r²SCAN predicts that La2CuO4 (space group I4/mmm) (on the lattice of Gd2CuO4) has a density of states within about 0.2 eV of the Fermi level of 0.102 states/eV per atom. optB88-vdW predicts that TiFePb (space group No. 194) (remark: not the ground state) has a density of states within about 0.2 eV of the Fermi level of 1.246 states/eV per atom and a spin polarisation near the Fermi level of -46.49 %. optB88-vdW predicts that Ge3SSe3Te2 (space group No. 156) (-3.6% isotropic strain within the (0001) plane) has a density of states within about 0.2 eV of the Fermi level of 0.481 states/eV per atom. LDA predicts that CaAg2Si2 (space group No. 139) has a density of states within about 0.2 eV of the Fermi level of 0.280 states/eV per atom. TM gives Rb2Ga2PbSn (space group No. 99) (remark: doubtful) a density of states within about 0.2 eV of the Fermi level of 0.390 states/eV per atom. optPBE-vdW predicts that Mg2ScO4 (space group No. 139) has a density of states within about 0.2 eV of the Fermi level of 0.783 states/eV per atom. PBEsol predicts that rock-salt ZnS (initialized in the R-3m phase) has a density of states within about 0.2 eV of the Fermi level of 0.245 states/eV per atom, a mean Fermi velocity of 3.658 10⁵ m/s and an energy relative to the wurtzite structure of 268.4 meV/atom. PBEsol predicts that LuB2C2 (space group No. 127) (shear strain of +3% between the [110] and [001] directions) has a density of states within about 0.2 eV of the Fermi level of 0.149 states/eV per atom, an energy relative to the unstrained cell of 2.157 meV/atom and a shear stress of 2.582 GPa. PBEsol predicts that Cr5Ga2C3 (space group R-3m) has a density of states within about 0.2 eV of the Fermi level of 0.982 states/eV per atom, a spin polarisation near the Fermi level of 7.00 % and a largest spin moment on one atom of 0.348 μB. PBEsol predicts that LaIrSn2 (space group Cmcm) has a density of states within about 0.2 eV of the Fermi level of 0.471 states/eV per atom. PBEsol predicts that Sr6IrO (space group No. 162) (+1.6% strain applied along the [0001] axis) has a density of states within about 0.2 eV of the Fermi level of 0.664 states/eV per atom, an energy relative to the unstrained cell of 1.775 meV/atom and a uniaxial stress, positive in tension of 0.914 GPa. r²SCAN+SOC predicts that La3Ru2Sn3 (space group C2/m) has a density of states within about 0.2 eV of the Fermi level of 0.551 states/eV per atom.